With DFT (r2SCAN), we obtain for LaIr2 [Fd-3m] an E_f of -0.8 eV/atom.

With r2SCAN+U, we obtain for MgCoFe4O8 [R3m] an E_f of -1.8 eV/atom.

Calculations on Sc2CF2 [P-3m1] with r2SCAN+rVV10 yield an E_f of -2.7 eV/atom.

With DFT (r2SCAN), we obtain for monoclinic LiScP2O7 [P21, No. 4] an E_f of -2.8 eV/atom.

Calculations on tetragonal Y2Ti2O5S2 [I4/mmm, No. 139] with DFT (r2SCAN) yield an E_f of -3.2 eV/atom.

With r2SCAN+rVV10, we obtain for trigonal In2VTe4 [P-3m1, No. 164] an E_f of -0.5 eV/atom.

With DFT (r2SCAN), we obtain for Cu2UO2(PO4)2 [C2/m] an E_f of -2.2 eV/atom.

Calculations on tetragonal CuAlGeSe4 [I-4, No. 82] with DFT (r2SCAN) yield an E_f of -0.6 eV/atom.

Calculations on hexagonal BaCeN2 [P63/mmc, No. 194] with DFT (r2SCAN) yield an E_f of -1.3 eV/atom.

With DFT (r2SCAN), we obtain for double perovskite Sr2GdSbO6 an E_f of -2.9 eV/atom.

With r2SCAN+rVV10, we obtain for Ag2SiTe2Se [Cmc21] an E_f of -0.1 eV/atom.

With r2SCAN+rVV10, we obtain for BaCa2As2 [P-3m1] an E_f of -1.4 eV/atom.

Calculations on tetragonal Cu2MgSnTe4 [P-42m, No. 111] with r2SCAN+rVV10 yield an E_f of -0.3 eV/atom.

Calculations on Sr4Cu2O7 [P21/c] with DFT (r2SCAN) yield an E_f of -2.2 eV/atom.

Calculations on AgCo(SO4)2 [C2/m] with r2SCAN+U yield an E_f of -1.3 eV/atom.

With DFT (r2SCAN), we obtain for orthorhombic YAsSe [Pnma, No. 62] an E_f of -1.7 eV/atom.

With DFT (r2SCAN), we obtain for monoclinic Ga2TiO5 [P21, No. 4] an E_f of -2.5 eV/atom.

Calculations on LaNbO3(TeO3) [P-1] with DFT (r2SCAN) yield an E_f of -2.7 eV/atom.

Calculations on orthorhombic RaAsF [Cmcm, No. 63] with r2SCAN+rVV10 yield an E_f of -2.5 eV/atom.

With r2SCAN+rVV10, we obtain for Ba3SiS5 [Pnma] an E_f of -2.1 eV/atom.

With DFT (r2SCAN), we obtain for triclinic Ba2CrN3 [P-1, No. 2] an E_f of -1.0 eV/atom.

With r2SCAN+U, we obtain for monoclinic Sr2NbMoO6 [C2/m, No. 12] an E_f of -3.0 eV/atom.

Calculations on rhombohedral Ag3WO3F3 [R3, No. 146] with DFT (r2SCAN) yield an E_f of -1.7 eV/atom.

Calculations on cotunnite-type ThS2 with DFT (r2SCAN) yield an E_f of -2.3 eV/atom. Experimentally, ThS2 (Pnma) has a formation enthalpy of -626.3 kJ/mol, or -2.164 eV/atom (298 K).

Calculations on orthorhombic Ti4C3O [Cmmm, No. 65] with DFT (r2SCAN) yield an E_f of -1.5 eV/atom.

With DFT (r2SCAN), we obtain for cubic La3Bi5O12 [I-43m, No. 217] an E_f of -2.3 eV/atom.

Calculations on triclinic CsSnS3 [P-1, No. 2] with r2SCAN+rVV10 yield an E_f of -0.9 eV/atom.

With DFT (r2SCAN), we obtain for rhombohedral ScWN3 [R3c, No. 161] an E_f of -1.1 eV/atom.

With r2SCAN+rVV10, we obtain for monoclinic BaSr2CaSe4 [P2/m, No. 10] an E_f of -2.3 eV/atom.

With r2SCAN+U, we obtain for rhombohedral MnSO3 [R-3, No. 148] an E_f of -1.7 eV/atom.

Calculations on rhombohedral Sb2Se3 [R-3c, No. 167] with r2SCAN+rVV10 yield an E_f of -0.2 eV/atom. As measured, Sb2Se3 (orthorhombic, Pnma) has a formation enthalpy of -127.6 kJ/mol (298 K).

With DFT (r2SCAN), we obtain for cubic Sr2RhNbO6 [Fm-3m, No. 225] an E_f of -2.7 eV/atom.